Calculated properties

1. the reaction Rh(CH2CHCH2)3* + O* → Rh(CH2CHCH2)2(CH2CHCH)* + OH* on Rh(111) precovered with 10.2 O per nm², 1.57 nm² cell: harmonic transition-state theory on rev-vdW-DF2 (remark: this method missed its lab check on clean surfaces' barriers; may be too fast, as any rise to the separated fragments isn't counted) log10 of the forward rate constant in s⁻¹ (200 °C, per site at unit coverages) -2.8, log10 of the forward rate constant in s⁻¹ (300 °C, per site at unit coverages) 0.0, log10 of the forward rate constant in s⁻¹ (400 °C, per site at unit coverages) 1.9
2. ring-opening step cyclo[CCCH(O)CHCH]* -> CHCHCCCHO* on the Mo(321) surface: harmonic transition-state theory on optB88-vdW//rev-vdW-DF2 (remark: the same calculation in rev-vdW-DF2 missed its lab check on barriers) log10 of the forward rate constant in s⁻¹ (200 °C) 9.0, log10 of the forward rate constant in s⁻¹ (300 °C) 9.7, log10 of the forward rate constant in s⁻¹ (400 °C) 10.3, log10 of the backward rate constant in s⁻¹ (300 °C) 5.3
3. loss of one H atom from adsorbed CH₃C(O)₂CHC(CH)O to the Ru(101̄5) surface, leaving CH₃C(O)₂CC(CH)O* and H*: harmonic transition-state theory on rev-vdW-DF2 (remark: this method missed its lab check on barriers) log10 of the forward rate constant in s⁻¹ (200 °C) 9.1, log10 of the forward rate constant in s⁻¹ (300 °C) 9.8, log10 of the forward rate constant in s⁻¹ (400 °C) 10.3, log10 of the backward rate constant in s⁻¹ (300 °C, per site at unit coverages) 5.9
4. decomposition of adsorbed CCN to adsorbed CN and adsorbed atomic carbon on the Ir(111) surface: harmonic transition-state theory on r2SCAN+rVV10//rev-vdW-DF2 (remark: the same calculation in rev-vdW-DF2 missed its lab check on barriers) log10 of the forward rate constant in s⁻¹ (200 °C) 1.0, log10 of the forward rate constant in s⁻¹ (300 °C) 3.1, log10 of the forward rate constant in s⁻¹ (400 °C) 4.5, log10 of the backward rate constant in s⁻¹ (300 °C, per site at unit coverages) 2.1
5. *Co(CO) → *Co + *CO on Co(0001): harmonic transition-state theory on r2SCAN+rVV10//rev-vdW-DF2 (remark: the same calculation in rev-vdW-DF2 missed its lab check on barriers) log10 of the forward rate constant in s⁻¹ (200 °C) 12.2, log10 of the forward rate constant in s⁻¹ (300 °C) 12.3, log10 of the forward rate constant in s⁻¹ (400 °C) 12.4, log10 of the backward rate constant in s⁻¹ (300 °C, per site at unit coverages) 11.3
6. cleavage of chlorine from surface-bound MoOCl₄, with MoOCl₃ and Cl both staying adsorbed, on tetragonal MoSi₂(112) terminated by silicon: harmonic transition-state theory on rev-vdW-DF2 (remark: this method missed its lab check on barriers; the surface itself rearranges; the barrier may be too low, as DFT didn't follow the whole path; it probably has a faster way to split) log10 of the forward rate constant in s⁻¹ (200 °C) 10.8, log10 of the forward rate constant in s⁻¹ (300 °C) 11.2, log10 of the forward rate constant in s⁻¹ (400 °C) 11.4, log10 of the backward rate constant in s⁻¹ (300 °C, per site at unit coverages) -0.6, log10 of the reaction probability per collision from the gas (300 °C) 0.0
7. elementary step CH₃NH₂* + * → CH₂NH₂* + H* on C54-TiSi₂(111) with Si termination: harmonic transition-state theory on optB88-vdW//rev-vdW-DF2 (remark: the same calculation in rev-vdW-DF2 missed its lab check on barriers; the barrier may be too low, as DFT didn't follow the whole path) log10 of the forward rate constant in s⁻¹ (200 °C) -1.4, log10 of the forward rate constant in s⁻¹ (300 °C) 1.0, log10 of the forward rate constant in s⁻¹ (400 °C) 2.6, log10 of the backward rate constant in s⁻¹ (300 °C, per site at unit coverages) 2.7, log10 of the reaction probability per collision from the gas (300 °C) -9.1